DFT results

one-shot HSE06 on r²SCAN+rVV10 orbitals and geometries gives a T-phase (P42/nmc) Hf₀.₅Zr₀.₅O₂ (110) film with 6 layers of metal ions and vacuum on both sides (indexed on a 3.6 × 3.6 × 5.2 Å cell, Hf and Zr in alternate planes, with 2 HCl taken up on each face per 26 Å² cell) (remark: not checked against measurements; it may have no barrier to the lower form; sensitive to the arrangement of H; only metastable; the k-mesh can miss a band edge) an electron affinity E_vac − E_C (bulk E_C, avg. of both faces) of 3.55 eV.

one-shot HSE06 on r²SCAN+rVV10 orbitals and geometries predicts that an unsupported (001) nanosheet comprising 6 cationic layers of antipolar Pbca-ZrO₂ (indexed on a 10.1 × 5.3 × 5.1 Å cell, with 5 H2O taken up on each face per 53 Å² cell) (remark: not checked against measurements; some molecules are loosely bound and turn easily; sensitive to the arrangement of H; the k-mesh can miss a band edge) has an E_EA from the bulk CB edge on the high-vacuum-level side of the film of 1.78 eV and an E_ea relative to the bulk conduction-band edge (face with the lower vacuum energy) of 0.74 eV.